YFe4B [P6/mmm] by r2SCAN -> modulus of rigidity (G) 88.1 GPa, Young's modulus E 221 GPa, negative ratio of transverse to axial strain 0.25, ρ_calc 6.81 g/cm3, bulk modulus −V(∂P/∂V) 149 GPa, universal anisotropy factor AU 0.02